{"compound": "Ni3Be2Si4", "space_group": "I-4m2, no. 119", "method": "r²SCAN", "enthalpy of formation [eV per atom]": -0.32}